Within DFT (PBEsol), antipolar orthorhombic (Pbca) Hf0.5Zr0.5O2 with Sc on 12.5% of the cation sites and compensating vacancies on 3.12% of the O sites (clamped to the polar phase's (001) plane at -2% biaxial strain, in its own lowest orientation, one quasi-random Hf14Zr14Sc4O62 cell) (remark: not checked against measurements) is found to have a computed E_gap (counting any defect levels) of 3.69 eV.

La-doped polar orthorhombic Hf0.25Zr0.75O2 (Pca2₁) with La on 6.25% of cation sites and charge-compensating vacancies on 1.56% of O sites (zero pressure, single Zr23Hf7La2O63 SQS realization, uniform (no nucleation or domain walls) switching through the tetragonal phase) was studied in HSE06 on r2SCAN+rVV10 geometries, where its computed E_gap (at the transition state) equals 5.01 eV.

zinc-doped ZrO2, antipolar orthorhombic phase (Pbca), 3.12% of cation sites doped, 1.56% of oxygen sites vacant as compensation (epitaxial constraint: polar phase (001), biaxial strain 0%, orientation of lowest energy for this phase, 1 SQS, Zr31ZnO63) was studied in DFT-LDA (remark: not checked against measurements), where its computed E_gap (counting any defect levels) equals 3.50 eV.

the polar Pca2₁ phase of ZrO2 with 9.38 cat.% Sc and 9.38 cat.% V (zero pressure, single Zr26Sc3V3O64 SQS realization, uniform (no nucleation or domain walls) switching through the tetragonal phase) was studied in HSE06 on r2SCAN+rVV10 geometries, where its computed E_gap (at the transition state) equals 3.49 eV.

zinc blende Zn0.67Mg0.33O with La on 8.33% of the cation sites and compensating vacancies on 4.17% of the cation sites (stress-free, one quasi-random Zn26Mg16La4O48 cell) was studied in DFT-LDA (remark: the same calculation in HSE06 missed its lab check), where its computed E_gap (counting any defect levels) equals 1.77 eV.

Within HSE06 on r2SCAN+rVV10 geometries, wurtzite AlN with Mg on 12.5% of the cation sites and Zr on 12.5% of the cation sites, with the dopants confined to every second basal plane (stress-free, Al36Mg6Zr6N48 cell, lowest unconstrained path found for polarization reversal in 48 formula units) is found to have a computed E_gap (at the transition state) of 3.30 eV.

tetragonal (P42/nmc) ZrO2 with Y on 6.25% of the cation sites and H on 3.12% of the anion sites (stress-free, one quasi-random Zr30Y2O62H2 cell) was studied in DFT (PBEsol) (remark: not checked against measurements), where its computed E_gap (counting any defect levels) equals 3.75 eV.

tin-doped tetragonal-phase Hf0.5Zr0.5O2 (P42/nmc), doping level 6.25% of cation sites (epitaxial constraint: polar phase (111), biaxial strain +2%, orientation of lowest energy for this phase, 1 SQS, Hf15Zr15Sn2O64) was studied in r2SCAN meta-GGA (remark: not checked against measurements; the tetragonal cell is distorted, and is tetragonal only on average), where its computed E_gap (counting any defect levels) equals 4.57 eV.

Ba-doped polar orthorhombic Hf0.5Zr0.5O2 (Pca2₁) with Ba on 6.25% of cation sites and charge-compensating vacancies on 3.12% of O sites (ε = +2% (biaxial), (111) film, Hf15Zr15Ba2O62 SQS supercell, uniform P reversal, oxygen moving across the cation planes via a Pbcm structure) was studied in HSE06 on r2SCAN+rVV10 geometries (remark: the polar phase is strongly distorted), where its computed E_gap (at the transition state) equals 5.02 eV.

Within HSE06 on r2SCAN+rVV10 geometries, Pca2₁ Hf0.5Zr0.5O2 with 12.5% Ta on cation sites and 6.25% N on anion sites (σ = 0, Hf14Zr14Ta4O60N4 SQS (one configuration), lowest path found for P reversal of 32 f.u., no constraint on the path) is found to have a computed E_gap (at the transition state) of 4.32 eV.